[PBEsol on HSE06 geometries] 4H-silicon carbide, hydrogen interstitial defect, 4H polytype, charge 0, spin 1/2, about C3v symmetry, nucleus: H with 3 Si at 1.94 Å and 3 C at 2.09 to 2.10 Å, part of the defect and with the most spin (remark: this charge is never the stable one): ¹H isotropic hyperfine coupling constant = 882 MHz, ¹H dipolar hyperfine coupling T (A∥ = a_iso + 2T) = -0.05 MHz, net spin within the atom's Voronoi cell = 0.417 electrons